DFT results

Crystal	Space group	Case	Functional	Remark	Result	experimental value
Sb6Se6Te2S	Cm	-	r2SCAN+D3(BJ)	-	electron effective mass m* 0.23 m0	-
Cs2KMoBrCl5	I4mm	-	hybrid DFT (HSE06)	-	atomic volume 33 Å³ per atom	-
Li4CaSb2	R-3m	Mn substituting for Li (11-fold site), 1 in 28	DFT-PBEsol	doubtful: the moment doesn't fit the electron count, so bands are partly filled on this k-mesh	total spin magnetic moment of the cell 4.75 μ_B; maximum atom-resolved spin moment 4.006 μ_B	-
SnGe5Se3Te3	Cm	In substituting for Ge (site 2 of 5), 20% In	hybrid DFT (HSE06)	-	calculated highest occupied to lowest unoccupied eigenvalue gap 0.000 eV	-
Mn3FeAl4	P4/mmm	neutral Mn vacancy (next to 8 Al and 6 Mn), 32-atom cell	vdW-DF2	-	mean density of states in a window of roughly ±0.4 eV centred on E$_F$ 0.806 states/eV per atom; spin polarization ratio near the Fermi energy -40.85 %; total spin magnetic moment of the cell 23.21 μ_B; maximum atom-resolved spin moment 2.285 μ_B	-
(010) monoclinic Zr$_8$N$_2$O surface	C2/m, #12	film 3.8 angstroms in thickness	HSE12s	-	calculated E$_g$ 0.0 eV	-
InAl5N4As2	R3	neutral As vacancy (next to 4 Al), 48-atom cell, from the pure elements	MACE-MPA-0 (machine-learned potential)	-	energy of formation 2.4 eV	-
Ti3Mn3SiAs2	P-62m	-	DFT-PBEsol	-	mean density of states in a window of roughly ±0.4 eV centred on E$_F$ 0.685 states/eV per atom; spin polarization ratio near the Fermi energy 18.12 %; maximum atom-resolved spin moment 0.396 μ_B	-
L12 TaCo$_3$	-	In atom occupying a Co lattice site, 1-in-24 replacement	DFT-PBEsol	-	ΔE$_{sub}$ 1.5 eV	-
(111) cubic Fe$_3$As surface	Pm$\bar{3}$m, #221	film 4.1 angstroms in thickness	rVV10+SOC	-	work function 4.6 eV	-
orthorhombic In$_2$Au$_4$BiSb	Amm2, #38	-	optB88-vdW	-	mean density of states in a window of roughly ±0.4 eV centred on E$_F$ 0.387 states/eV per atom	-
monoclinic WMoS$_2$Se$_2$	C2/m, #12	two-dimensional (2D) nanosheet, 1 ML	vdW-DF3-opt2	doubtful	E$_{vac}$ − E$_{CBM}$ 3.7 eV	-
AgAlTe2	I-42d	Ga substituting for Ag, 1 in 8	r2SCAN0	-	calculated maximum gap around the Fermi energy 1.534 eV; calculated highest occupied to lowest unoccupied eigenvalue gap 1.534 eV	undoped AgAlTe2 (chalcopyrite, I-42d): band gap = 2.27 eV (300 K)
(100) tetragonal Cs$_2$CuAuBr$_6$ surface	I4/mmm, #139	film 11.3 angstroms in thickness	HISS+SOC	-	calculated E$_g$ 2.0 eV	-
rhombohedral Ag$_3$Cu$_3$Al	R3m, #160	In atom occupying an Ag lattice site (site 3 of 3), 1-in-12 replacement	DFT-PBEsol	-	mean density of states in a window of roughly ±0.4 eV centred on E$_F$ 0.295 states/eV per atom	-
monoclinic Ba$_6$Sr$_5$Mg	C2/m, #12	-	PET-OMat-S (machine-learned potential)	-	atomic volume 56 Å³ per atom	-